| formula | space group | case | theory | remark | defect formation energy [eV] |
|---|---|---|---|---|---|
| In3Ga3As4Sb2 | Pm | neutral indium-site vacancy (site 3 of 3), vs. pure elements, 24 atoms/cell | optB88-vdW | doubtful: it includes the strain energy of another functional's geometry | 1.39 |
| Y3Zn2Al3 | Cmcm | neutral Y vacancy (next to 5 Al, 6 Y and 4 Zn), 48-atom cell, from the pure elements | DFT-PBEsol | - | 2.75 |
| Zn8SeTe7 | Cm | neutral native zinc interstitial, vs. pure elements, 32 atoms/cell | WC | doubtful: it includes the strain energy of another functional's geometry | 1.64 |
| CdHgZnTe3 | P3m1 | neutral zinc-on-mercury antisite (site 1 of 2), vs. pure elements, 36 atoms/cell | DFT-r2SCAN | - | -0.75 |
| Hf2Ta2NbC5 | I4/mmm | neutral Nb vacancy, 50-atom cell, from the pure elements | MACE-MPA-0 (machine-learned potential) | - | 5.27 |
| Ni5Cu3In4 | P2/m | neutral copper-site vacancy (next to 4 In and 8 Ni), vs. pure elements, 24 atoms/cell | PET-OMat-S (machine-learned potential) | - | 0.87 |
| In4Al4P3As5 | Cm | neutral arsenic-on-phosphorus antisite (next to 3 Al and 1 In), vs. pure elements, 32 atoms/cell | DFT-PBEsol | - | 0.16 |
| In4TeS3 | Pm | neutral Te vacancy, 32-atom cell, from the pure elements | DFT (LDA) | doubtful: it includes the strain energy of another functional's geometry | 1.56 |
| Mg2Zn6S7Se | Cm | neutral magnesium-site vacancy (site 2 of 2), vs. pure elements, 32 atoms/cell | r2SCAN+rVV10 | doubtful: it includes the strain energy of another functional's geometry | 6.05 |
| Y2Pt4Ge3Si | P-4m2 | neutral interstitial hydrogen, vs. pure elements, 30 atoms/cell | DFT-HSE06 | doubtful: it includes the strain energy of another functional's geometry | 0.24 |
| Ba2Rh | P-3m1 | neutral barium-site vacancy (site 1 of 3), 36-atom supercell, Ba-rich conditions | DFT-r2SCAN | - | 2.61 |
| ScCu4P2 | P42/mnm | neutral copper-site vacancy, vs. pure elements, 28 atoms/cell | PET-OMat-S (machine-learned potential) | - | 0.27 |
| SrCuF4 | I4/mcm | neutral copper-site vacancy, vs. pure elements, 24 atoms/cell | SevenNet-l3i5 (machine-learned potential) | - | 4.19 |
| Ca4AuAg2 | R-3m | neutral interstitial carbon, vs. pure elements, 28 atoms/cell | DFT-PBEsol | - | 2.03 |
| Ru3GeSi2 | P4/mmm | neutral ruthenium-site vacancy (14-fold site), vs. pure elements, 24 atoms/cell | optB86b-vdW | doubtful: it includes the strain energy of another functional's geometry | 1.76 |
| Y3GeTe2 | P-3m1 | neutral interstitial hydrogen, vs. pure elements, 24 atoms/cell | PET-OMAD-S (machine-learned potential) | - | 0.06 |
| Zr5In3 | P63/mcm | neutral In-on-Zr antisite (8-fold site), 32-atom cell, Zr-rich | DFT-PBEsol | - | 1.48 |
| Zr5NbCN5 | P4/mmm | neutral Zr vacancy (next to 1 C and 5 N), 48-atom cell, from the pure elements | DFT-PBEsol | - | 4.60 |
| Au6Si | P4/mmm | neutral Si vacancy, 28-atom cell, Si-rich | DFT-r2SCAN | doubtful | 0.45 |
| MgCd3S3Te | Cm | neutral sulfur-site vacancy (site 4 of 6), vs. pure elements, 32 atoms/cell | r2SCAN+D4 | - | 3.04 |
| Fe4CoAl | P4/mmm | neutral aluminum-on-iron antisite (14-fold site), vs. pure elements, 24 atoms/cell | r2SCAN+rVV10 | - | -0.09 |
| TaNb14Mo | P4/mmm | neutral niobium-site vacancy (site 1 of 5), vs. pure elements, 32 atoms/cell | DFT-PBEsol | - | 3.02 |
| Sc3Rh7P4 | C2/m | neutral rhodium-site vacancy (site 2 of 4), vs. pure elements, 28 atoms/cell | PET-MAD-S 1.6 (machine-learned potential) | - | 1.94 |
| Zr4InTe8 | R-3m | neutral N interstitial, 26-atom cell, from the pure elements | DFT-PBEsol | - | -0.09 |